DFT results

Crystal, Space group, Functional, Result
Rb₂CeNpS₄, P2/m, r2SCAN+rVV10 shifted to the HSE06 gap, calculated absorption onset relative to the band gap 0.43 eV; photon energy at which the direct absorption coefficient reaches 10 μm⁻¹ 2.78 eV; α_direct at λ = 589 nm 0.00 per μm; limiting efficiency of a 0.5-micrometre-thick solar cell based on the direct absorption spectrum 13.7 %
CuCoZrS₄, Imma, r2SCAN shifted to the HSE06 gap, calculated absorption onset relative to the band gap 0.05 eV; photon energy at which the direct absorption coefficient reaches 10 μm⁻¹ 1.26 eV; α_direct at λ = 589 nm 36 per μm; limiting efficiency of a 0.5-micrometre-thick solar cell based on the direct absorption spectrum 27.0 %
BaB2C2, I4/mcm, r2SCAN shifted to the HSE06 gap, calculated absorption onset relative to the band gap 1.04 eV; photon energy at which the direct absorption coefficient reaches 10 μm⁻¹ 1.55 eV; α_direct at λ = 589 nm 37 per μm; limiting efficiency of a 0.5-micrometre-thick solar cell based on the direct absorption spectrum 4.8 %
Cs₂TiTeSe₂, Cmcm, r2SCAN+rVV10 shifted to the HSE06 gap, calculated absorption onset relative to the band gap 0.01 eV; photon energy at which the direct absorption coefficient reaches 10 μm⁻¹ 1.83 eV; limiting efficiency of a 0.5-micrometre-thick solar cell based on the direct absorption spectrum 28.5 %
Rb₃TlPu₂O₉, P-3m1, r2SCAN shifted to the HSE06 gap, calculated absorption onset relative to the band gap 0.06 eV; photon energy at which the direct absorption coefficient reaches 10 μm⁻¹ 2.10 eV; α_direct at λ = 589 nm 12 per μm; limiting efficiency of a 0.5-micrometre-thick solar cell based on the direct absorption spectrum 24.6 %
CsRbSn2Sb2, P3m1, r2SCAN+rVV10 shifted to the HSE06 gap, calculated absorption onset relative to the band gap 0.22 eV; photon energy at which the direct absorption coefficient reaches 10 μm⁻¹ 1.89 eV; α_direct at λ = 589 nm 23 per μm; limiting efficiency of a 0.5-micrometre-thick solar cell based on the direct absorption spectrum 16.9 %
La₃SbS₆, Cmc2₁, r2SCAN+rVV10 shifted to the HSE06 gap, calculated absorption onset relative to the band gap 0.24 eV; photon energy at which the direct absorption coefficient reaches 10 μm⁻¹ 2.34 eV; α_direct at λ = 589 nm 0.00 per μm; limiting efficiency of a 0.5-micrometre-thick solar cell based on the direct absorption spectrum 16.0 %
SrCaCu₂H₆, C2/c, r2SCAN shifted to the HSE06 gap, calculated absorption onset relative to the band gap 0.21 eV; photon energy at which the direct absorption coefficient reaches 10 μm⁻¹ 3.15 eV; α_direct at λ = 589 nm 0.00 per μm; limiting efficiency of a 0.5-micrometre-thick solar cell based on the direct absorption spectrum 14.5 %